At the PET-OMAD-S (machine-learned potential) level, ordered Hf0.25Zr0.25Ti0.5N (R3m, #160) (remark: without LO-TO splitting) shows an ω_max(Γ) of 581 cm⁻¹.
At the PBEsol level, ordered Mg0.75Zn0.25O (Pm-3m, #221) (at 20 GPa) (remark: without LO-TO splitting) shows an ω_max(Γ) of 596 cm⁻¹.